beta-Ga2O3 [C2/m], Ag on Ga's site, charge 0, spin 1, on the Ga site with 6 O at a mean 2.00 Å, about Cs symmetry, nucleus: Ag with 6 O at 2.08 to 2.18 Å, part of the defect and with the most spin
functional: r2SCAN on HSE06 geometries
remark: transition-metal guests' couplings missed their lab check; the orbital term is left out, and may be large
axial ¹⁰⁷Ag hyperfine coupling b (A∥ = a + 2b): 2.68 MHz

hexagonal GaN, Ag substituting for Ga (Ag(Ga)), charge +1, spin 3/2, about C3v symmetry, nucleus: Ag with 4 N at 2.14 Å, part of the defect and with the most spin
functional: DD-PBE0 on HSE06 geometries
remark: transition-metal guests' couplings missed their lab check; the orbital term is left out, and may be large
axial ¹⁰⁷Ag hyperfine coupling b (A∥ = a + 2b): -0.28 MHz